First-principles data

Calculations on FeSrN₂ in #64 with vdW-DF-cx yield a density of states within about 0.4 eV of the Fermi energy of 0.626 states/eV per atom.